DFT results

With r2SCAN meta-GGA, we obtain for CuNiTi [Pnma] a Ti 3d partial density of states at the Fermi level per eV per Ti atom of 0.60, a Ni 3d partial density of states at the Fermi level per eV per Ni atom of 0.21 and a Cu 3d partial density of states at the Fermi level per eV per Cu atom of 0.062.

With r2SCAN+rVV10, we obtain for HgAg$_{2}$GeSe$_{2}$S$_{2}$ [C2] a hole effective mass at 25° from the c* axis of 0.95 m_0, an effective hole mass parallel to b of 1.1 m_0 and a m$_{h}$* at 7° from [10$\bar{1}$] of 1.6 m_0.